Simulation summary

Hf5Nb3C8 (P4mm, #99) by DFT (PBEsol) -> D(E) averaged from about 0.4 eV below to about 0.4 eV above E_F 0.256 states/eV per atom, ΔE relative to the P4/mmm ordered structure (17% unlike pairs) -3.403 meV/atom
MgTi2O4 spinel (Fd-3m, #227), biaxial ε_∥ = -1.6%, (001) plane by DFT (PBEsol) -> D(E) averaged from about 0.4 eV below to about 0.4 eV above E_F 0.558 states/eV per atom, energy relative to the unstrained structure 3.754 meV/atom, mean in-plane stress (negative in compression) -3.363 GPa